{"compound": "Ti8Nb6Al", "space_group": "R-3", "method": "r2SCAN", "quadrupole coupling size (Al) [MHz]": 2.76, "highest NQR line (Al) [MHz]": 0.828}
{"compound": "C7 Nb1 Sc12", "space_group": "R-3", "method": "r2SCAN", "remark": "metallic, and in good metals electrons carry most of the heat", "bulk over shear modulus": 1.34, "longitudinal sound speed [km/s]": 7.66, "transverse sound speed [km/s]": 4.68, "mean sound speed [km/s]": 5.17, "Debye temperature [K]": 604, "minimum lattice thermal conductivity [W/(m K)]": 1.5}
{"compound": "Ga1 Mn6 Sc1 Sn5", "space_group": "P-6m2", "method": "r2SCAN", "shear modulus [GPa]": 52.4, "Young's modulus [GPa]": 125, "Poisson ratio": 0.19, "density [g/cm³]": 7.28, "hydrostatic bulk modulus [GPa]": 66.1, "universal anisotropy index": 0.14}
{"compound": "CsRb3K2F6", "space_group": "C2/m", "method": "HSE06", "calculated band gap [eV]": 7.58}
{"compound": "Al12 V1", "space_group": "Im-3", "method": "r2SCAN", "mean Bader charge (V) [e]": -0.16, "mean Bader charge (Al) [e]": 0.01}
{"compound": "Rb3SbSe3", "space_group": "P213", "method": "HSE06", "calculated band gap [eV]": 3.14}
{"compound": "Hf5 S8", "space_group": "C2/m", "method": "r2SCAN", "elastic constant (C46) [GPa]": -7.4}
{"compound": "Cs2 H4 Zn1", "space_group": "Pnma", "method": "r2SCAN", "formation energy [eV/atom]": -0.34}
{"compound": "TiPt3Ga", "space_group": "C2/c", "method": "r2SCAN", "nearest neighbours (Pt–Ga) [Å]": 2.62, "nearest neighbours (Ti–Pt) [Å]": 2.63}
{"compound": "CrF3·9H2O", "space_group": "R3", "method": "r2SCAN+U+rVV10", "magnetisation [T]": 0.13}
{"compound": "Nb2 Te3", "space_group": "P21/m", "method": "r2SCAN", "shear modulus [GPa]": 29.8, "Young's modulus [GPa]": 72.5, "Poisson ratio": 0.22, "density [g/cm³]": 7.48, "hydrostatic bulk modulus [GPa]": 32.6, "universal anisotropy index": 2.3}
{"compound": "Pd1 Se2", "space_group": "Pbcn", "method": "r2SCAN", "mean Bader basin volume (Pd) [Å³]": 17.5, "mean Bader basin volume (Se) [Å³]": 22.4}